Calculations on the reaction 6 AlH3(N(CH3)3)(g) + WCl6(g) → W(s) + 6 AlCl(g) + 6 N(CH3)3(g) + 9 H2(g) with ωB97M(2) with measured sublimation enthalpies (remark: the same calculation in ωB97M-V missed its lab check) yield a 298 K reaction enthalpy of 3.48 eV.
Calculations on the reaction TiCpCl3(g) + 7/2 SiH4(g) → TiSi2(s) + CpH(g) + 3/2 SiCl2(g) + 13/2 H2(g) with CCSD(T) with measured sublimation enthalpies and rev-vdW-DF2's formation energy of the solid yield a 298 K reaction enthalpy of 2.28 eV.
With ωB97M-V with measured sublimation enthalpies, we obtain for the reaction Ir(CH2CHCHCH2)Cp(g) + 2/3 O2(g) → Ir(s) + CpH(g) + 5/6 CH2CHCHCH2(g) + 2/3 CO2(g) (remark: this method missed its lab check) a 298 K reaction enthalpy of -3.09 eV.
Calculations on the reaction Ni(Me-amd)2(g) + 15/2 O2(g) → Ni(s) + 4 CO2(g) + 4 HCN(g) + 7 H2O(g) (Me-amd: N,N'-dimethylacetamidinate) with CCSD(T) with measured sublimation enthalpies yield a 298 K reaction enthalpy of -29.60 eV.
With ωB97M-V with measured sublimation enthalpies, we obtain for the reaction Co(tmeda)Cl2(g) + 2/3 NH3(g) → Co(s) + CH3N(CH3)CHCHN(CH3)CH3(g) + H2(g) + 1/3 N2(g) + 2 HCl(g) (tmeda: tetramethylethylenediamine) (remark: this method missed its lab check) a 298 K reaction enthalpy of 2.76 eV.
With ωB97M-V with measured sublimation enthalpies and rev-vdW-DF2's formation energy of the solid, we obtain for the reaction Co(acac)2(g) + Si2H6(g) → CoSi2(s) + 2 CH3CCH(g) + 2 HCHO(g) + 2 CO(g) + 4 H2(g) (acac: acetylacetonate) (remark: this method missed its lab check) a 298 K reaction enthalpy of 5.43 eV.
Calculations on the reaction Cu(acac)2(g) + 3/2 O2(g) → Cu(s) + 2 CH3C(O)CHO(g) + 2 CH2CO(g) + H2O(g) (acac: acetylacetonate) with ωB97M(2) with measured sublimation enthalpies (remark: the same calculation in ωB97M-V missed its lab check) yield a 298 K reaction enthalpy of -1.97 eV.
Calculations on the net reaction PtF<sub>6</sub>(gas) + 3 HCOOH(gas) → Pt(solid) + 3 CO<sub>2</sub>(gas) + 6 HF(gas) with ωB97M(2) with measured sublimation enthalpies (remark: the same calculation in ωB97M-V missed its lab check) yield a 298 K reaction enthalpy of -11.22 eV.
With ωB97M(2) with measured sublimation enthalpies, we obtain for the reaction MoO2(acac)2(g) + 11/2 O2(g) → Mo(s) + 10 CO(g) + 7 H2O(g) (acac: acetylacetonate) (remark: the same calculation in ωB97M-V missed its lab check) a 298 K reaction enthalpy of -15.36 eV.
With CCSD(T) with measured sublimation enthalpies, we obtain for the reaction RhF6(g) + 3/2 Al(CH3)3(g) → Rh(s) + 3/4 Al(CH3)2F(g) + 3/4 AlF3(g) + 3 CH3F(g) a 298 K reaction enthalpy of -13.04 eV.
Calculations on the reaction Ru(acac)2(CO)2(g) + 1/2 Si2H6(g) → Ru(s) + SiH3OC(CH3)(CHC(CH3)(O))(g) + 7/2 CHCOH(g) + 1/4 O2(g) (acac: acetylacetonate) with ωB97M(2) with measured sublimation enthalpies (remark: the same calculation in ωB97M-V missed its lab check) yield a 298 K reaction enthalpy of 10.89 eV.
With CCSD(T) with measured sublimation enthalpies and rev-vdW-DF2's formation energy of the solid, we obtain for the reaction Ni(CH2CHCH2)2(g) + 2 SiH2I2(g) → NiSi(s) + SiI4(g) + 2 C2H4(g) + C2H2(g) + 2 H2(g) a 298 K reaction enthalpy of 0.39 eV.